Q: What does optB88-vdW give for an isolated sheet of SbS2 [No. 12] (1-layer-thick film)?
A: The calculated lowest direct band-gap energy E_dir is 1.623 eV.